Calculated properties

At the r²SCAN level, a (10-10) slab of Pt2Nb3Ti4 (~8 Å thick, indexed on the ordered crystal's axes) shows a work function of 3.87 eV. In experiments on bulk ZrS (NaCl type, Fm-3m), the band gap is 0 eV (a metal, no gap). According to HSE06, the ZrS(100) surface in P4/nmm (12.5 Å thin film) has a computed band-gap energy of 0.00 eV. According to r²SCAN, the ZrSrPI(11-20) surface in R3m (8.1 Å thin film) (remark: doubtful: the gap is so narrow that the bands may be crossed or inverted) has a computed band-gap energy of 0.13 eV. According to revPBE0, a P-on-Se substitution (site 6 of 6) in Ga3InTeSe3 in P1 (site fraction 1/12) (remark: doubtful) has a computed largest Eg near the Fermi energy of 0.312 eV, a computed E_LUMO − E_HOMO of 0.000 eV, a total magnetization of the cell of 0.500 μB and a highest spin moment of any atom of 0.161 μB. According to vdW-DF2, a neutral missing La atom (17-fold site) in Zn4PtRhLa2 in Amm2 (supercell of 32 atoms) has a density of states N(E) averaged over approximately EF ± 0.4 eV of 0.513 states/eV per atom. At the PET-OMAD-S (machine-learned potential) level, Mo5NbTi2 in I4/mmm shows a polycrystalline shear modulus in the Voigt-Reuss-Hill approximation of 46.58 GPa, a polycrystalline Young's modulus (Hill) of 129.5 GPa, a maximum phonon frequency at Γ (simulation cell) of 288.2 cm^-1, an alloy formation enthalpy from the Im-3m parent compounds Ti3Mo5 and Nb3Mo5 of -4.071 meV/atom, an isotropic Poisson ratio (VRH) of 0.390 and a speed of sound (longitudinal, polycrystalline) of 5.378 km/s. At the HSE06 level, an Y-on-Mg substitution in ZnCdMgO3 in C2/m (site fraction 1/6) shows a computed largest Eg near the Fermi energy of 1.825 eV and a computed E_LUMO − E_HOMO of 0.000 eV. At the GGA-PBEsol level, MgLaCoAl2 in P4/mmm shows a density of states N(E) averaged over approximately EF ± 0.4 eV of 0.410 states/eV per atom. At the HSE06+D3(BJ) level, neutral Se on the Ga site (next to 1 Al and 3 Te) in AlGaTeSe in P3m1 (48-atom cell, chemical potentials of the pure elements) (remark: doubtful: it includes the strain energy of another functional's geometry) shows a ΔEf of 1.86 eV. According to r²SCAN, Ge substituting for P (site 2 of 4) in a sheet of SiP2 (1 in 32) has a total magnetization of the cell of 1 μB and a highest spin moment of any atom of 0.221 μB. According to HSE06, a Ru-on-Co substitution in A15 CoV3 (site fraction 1/8) has a density of states N(E) averaged over approximately EF ± 0.4 eV of 0.468 states/eV per atom. At the r2SCAN+D3(BJ) level, O substituting for F (site 1 of 4) in Au3F8 in P21/c (6.25% O) (remark: doubtful: two programs disagree under rVV10) shows a lattice parameter a of 5.178 angstrom and a lattice parameter c of 7.614 angstrom.